HSE06 run on HfO4Sn in P-4m2, tetragonal finished: calculated smallest valence-to-conduction band gap at the same k-point = 3.394 eV